DFT results

[r²SCAN] cubic yttrium oxide [Ia-3], v_O-Ge_Y pair: relative energy of the most stable configuration found at 4.0 Å separation (q = +3, closest pair set to zero) = 1.15 eV, relative energy of the most stable configuration found at 4.22 Å separation (q = +3, closest pair set to zero) = 1.30 eV, relative energy of the most stable configuration found at 4.47 Å separation (q = +3, closest pair set to zero) = 1.12 eV, relative energy of the most stable configuration found at 4.49 Å separation (q = +3, closest pair set to zero) = 1.10 eV, relative energy of the most stable configuration found at 4.5 Å separation (q = +3, closest pair set to zero) = 1.18 eV, relative energy of the most stable configuration found at 4.51 Å separation (q = +3, closest pair set to zero) = 1.24 eV